amorphous SiO<sub>2</sub> after drying, with 1.4 free OH/nm² and exposed, strained Si centers, C atom (in C5H13AlO; bonded to 3 H and C; one of 2 alike) of reacted AlMe2(OiPr) (inserted into a surface Si-O bond), coverage 0.69 per nm² by r²SCAN+rVV10 (remark: one small patch, and a learned potential made the glass; the surface is metastable, as it has a lower form; other products may be lower) => C-H bond distance 1.09 Å, C–C bond length 1.51 Å, z coordinate relative to the highest non-hydrogen atom of the slab without adsorbate 1.8 Å